We ran PET-OMat-S (machine-learned potential) on La₄Se₃S in Pm3̄m and found that its volume per atom is 28 Å^3/atom.
We ran DFT-r2SCAN on RbNb₂O₅ in Cmmm and found that its volume per atom is 13 Å^3/atom.